r2SCAN gives Rb2U3O8(IO3)4 (space group P-1, No. 2) a theoretical direct band gap with SOC of 2.00 eV. r²SCAN+rVV10 gives Cs5P2I (space group I4/mcm, No. 140) a theoretical direct band gap with SOC of 0.61 eV. r²SCAN+rVV10 gives Tl3SeI (space group P6_3/mmc, No. 194) a theoretical direct band gap with SOC of 1.10 eV. r²SCAN+rVV10 gives ReTe2 (space group P-1, No. 2) a theoretical direct band gap with SOC of 0.71 eV. r2SCAN predicts that CuRhSnSe4 (space group Imma, No. 74) has a theoretical direct band gap with SOC of 0.45 eV. r2SCAN gives AcAlSeO6 (space group P312, No. 149) a theoretical direct band gap with SOC of 3.50 eV. r²SCAN+rVV10 predicts that MgGa2Te2Se2 (space group P1, No. 1) has a theoretical direct band gap with SOC of 1.96 eV. r²SCAN+rVV10 gives Na2TlInSe4 (space group I-4, No. 82) a theoretical direct band gap with SOC of 1.33 eV. r²SCAN+rVV10 gives CsTlHI3 (space group Cmcm, No. 63) a theoretical direct band gap with SOC of 2.67 eV. r²SCAN+rVV10 predicts that Cs5Re3S7 (space group Cm, No. 8) has a theoretical direct band gap with SOC of 1.80 eV. r2SCAN predicts that CsAcO2 (space group P6_3/mmc, No. 194) has a theoretical direct band gap with SOC of 3.06 eV. r²SCAN+rVV10 gives HgHfS2 (space group P3m1) a theoretical direct band gap with SOC of 0.43 eV. r²SCAN+rVV10 gives HgTc2O8 (space group P-3m1, No. 164) a theoretical direct band gap with SOC of 3.46 eV. r2SCAN gives Pb2Pd(SeO3)2Cl2 (space group P2_1/c, No. 14) a theoretical direct band gap with SOC of 1.97 eV. r²SCAN+rVV10 predicts that CoAu3(NH3)6(CN)6·2H2O (space group P-1, No. 2) has a theoretical direct band gap with SOC of 2.60 eV. r2SCAN gives sulvanite-type Cu3TaSe4 a theoretical direct band gap with SOC of 2.20 eV.